{"formula": "CuSc15O16(SeO3)8", "sg": "P1", "xc": "r2SCAN meta-GGA", "formation energy with respect to competing phases [meV/atom]": 15}
{"formula": "trigonal Ga1 S15 Se3 Ta1 W8", "sg": "P3m1", "xc": "r2SCAN+rVV10", "remark": "with spin-orbit coupling", "formation energy with respect to competing phases [meV/atom]": 51}
{"formula": "monoclinic Al2 Bi8 Cr1 O36 Si9", "sg": "Pm", "xc": "r2SCAN meta-GGA", "formation energy with respect to competing phases [meV/atom]": 47, "cohesive energy (E_coh) [eV per atom]": 5.44}
{"formula": "B19 WIr", "sg": "Pmma", "xc": "r2SCAN meta-GGA", "formation energy with respect to competing phases [meV/atom]": -26, "density of states at the Fermi level [per eV per atom]": 0.59}
{"formula": "hexagonal Ca1 O4 Ta2", "sg": "P-6m2", "xc": "r2SCAN meta-GGA", "remark": "with spin-orbit coupling", "formation energy with respect to competing phases [meV/atom]": 84}
{"formula": "trigonal CrTe₂ (chromium ditelluride)", "sg": "P3m1", "xc": "r2SCAN+rVV10", "formation energy with respect to competing phases [meV/atom]": 57, "density of states at the Fermi level [per eV per atom]": 0.50}
{"formula": "Ni2Ge", "sg": "P21/m", "xc": "r2SCAN meta-GGA", "formation energy with respect to competing phases [meV/atom]": 24, "density of states at the Fermi level [per eV per atom]": 0.35}
{"formula": "KNa2LaPd6B2", "sg": "P6/mmm", "xc": "r2SCAN meta-GGA", "formation energy with respect to competing phases [meV/atom]": 39, "density of states at the Fermi level [per eV per atom]": 0.36}
{"formula": "monoclinic Ir1 O4 V1", "sg": "P2₁", "xc": "r2SCAN+U", "remark": "with spin-orbit coupling", "formation energy with respect to competing phases [meV/atom]": 33}
{"formula": "tetragonal O2 P6 Sr11", "sg": "P-4m2", "xc": "r2SCAN meta-GGA", "formation energy with respect to competing phases [meV/atom]": 49}
{"formula": "hexagonal Fe1 Ge1 Mn1", "sg": "P-62m", "xc": "r2SCAN meta-GGA", "formation energy with respect to competing phases [meV/atom]": 31, "density of states at the Fermi level [per eV per atom]": 0.61}
{"formula": "trigonal Al7 Ca3 Si5", "sg": "P31m", "xc": "r2SCAN meta-GGA", "formation energy with respect to competing phases [meV/atom]": 68, "density of states at the Fermi level [per eV per atom]": 0.24}
{"formula": "perovskite BiRhO₃", "xc": "HSE06 hybrid DFT", "remark": "with spin-orbit coupling", "formation energy with respect to competing phases [meV/atom]": 42}
{"formula": "tetragonal Ba1 Bi2 Ga6 Rh8", "sg": "P4/mmm", "xc": "r2SCAN meta-GGA", "formation energy with respect to competing phases [meV/atom]": 2, "density of states at the Fermi level [per eV per atom]": 0.30}
{"formula": "L12 HfAl3", "sg": "Pm-3m", "xc": "r2SCAN meta-GGA", "remark": "with spin-orbit coupling", "formation energy with respect to competing phases [meV/atom]": 31}
{"formula": "CsGaC9Te2", "sg": "Fmmm", "xc": "r2SCAN+rVV10", "formation energy with respect to competing phases [meV/atom]": 44, "density of states at the Fermi level [per eV per atom]": 0.02}